Calculated properties

Calculations on LiIrSi2O6 (space group C2/c) with r2SCAN yield a calculated direct band gap of 2.58 eV. Experiment gives InNbO4 (P2/c) a bulk modulus of 179 GPa (wolframite). Calculations on wolframite indium niobate with r2SCAN yield a bulk elastic modulus of 182 GPa. Calculations on RbAlTaO3F3 (space group Ima2) with HSE06 yield a calculated energy band gap of 6.54 eV. With r2SCAN, we obtain for hexagonal ZrSi<sub>2</sub>N<sub>4</sub> (space group P6<sub>3</sub>/mmc, No. 194) (no spin) a volume per atom of 11.2 Å³ per atom. With r2SCAN, we obtain for Tl2MgSiO4 (space group Pc) an E<sub>form</sub> of -2.19 eV atom⁻¹. Calculations on a neutral vacancy on the Ba sublattice (VBa) in Ba10CuB5N12 (space group C2/m) (μ_Ba at the Ba-rich limit) with r2SCAN+rVV10 yield a formation energy of 1.78 eV. Calculations on tetragonal manganese mononitride (MnN) (space group I4/mmm, No. 139) with r2SCAN yield a shear elastic modulus of 79 GPa and an elastic modulus of 196 GPa. With r2SCAN, we obtain for MgZn2As2 (space group P-3m1) a bulk elastic modulus of 70 GPa. Calculations on orthorhombic Zn<sub>3</sub>SbTe<sub>2</sub> (space group Cmc2<sub>1</sub>, No. 36) with r2SCAN+rVV10 yield a shear elastic modulus of 14 GPa and an elastic modulus of 37 GPa. Calculations on rhombohedral RbBaZrNbO<sub>6</sub> (space group R-3m, No. 166) with r2SCAN yield a static permittivity ε<sub>s</sub> in the screened Coulomb potential of a point charge of 158.2. With r2SCAN+rVV10, we obtain for rhombohedral NaSn<sub>2</sub>As<sub>2</sub> (space group R-3m, No. 166) an E<sub>form</sub> of -0.33 eV atom⁻¹. With r2SCAN, we obtain for the orthorhombic Tm<sub>3</sub>Pt<sub>2</sub>Ga<sub>9</sub> (0 1 1) surface (space group Immm, No. 71) an E<sub>surf</sub> of 1.20 J/m². With r2SCAN, we obtain for cubic lutetium stannate (Lu<sub>2</sub>Sn<sub>2</sub>O<sub>7</sub>) (space group Fd-3m, No. 227) an E<sub>form</sub> of -2.79 eV atom⁻¹. With r2SCAN, we obtain for AgNiO2 (space group C2/m) a shear elastic modulus of 25 GPa and an elastic modulus of 70 GPa. With r2SCAN+rVV10, we obtain for rhombohedral HgIn<sub>2</sub>Se<sub>3</sub>S (space group R-3m, No. 166) a mass per unit volume of 6.48 g/cm³, an energy relative to the most stable decomposition products of 10 meV atom⁻¹ and a cohesion energy of 3.04 eV atom⁻¹. In experiments on PbTe (Fm-3m), the formation enthalpy is -70.3 kJ/mol, or -0.364 eV/atom. With r2SCAN+rVV10, we obtain for rock-salt lead(II) telluride (space group Fm-3m, No. 225) an E<sub>form</sub> of -0.49 eV atom⁻¹.